[r2SCAN+rVV10] a-Si3N4 with 4.3 NH2/nm² and 4.3 NH/nm², etch step (*N)3SiF + HF(g) → (*N)2SiF2 + *NH (HF breaking the Si-N back bond, with a neighbouring group of the surface as the proton's relay), at the Si atom initially bonded to one F (1.61 Å) and three N (1.74, 1.74, 1.75 Å), 1.74 Å bond cleaved, 1.16 nm² surface cell (remark: its edge-sharing tetrahedra may be unusually reactive; one patch of a glass that a learned potential made; one site of one small amorphous model; the surface is metastable, as it has a lower form): calculated energy gap E_g of the thin slab with its surface states after reaction, before product desorption = 4.02 eV